Computed values

tetragonal CdInGaSe4 (I-4), lead substituting for gallium, 1/5 substitution by DFT-r2SCAN (remark: doubtful: it includes the strain energy of another functional's geometry) => ΔE_sub 1.57 eV
carbon (C), substitutional silicon atom in a sheet, 1/32 substitution by DFT-PBEsol (remark: doubtful) => ΔE_sub 3.99 eV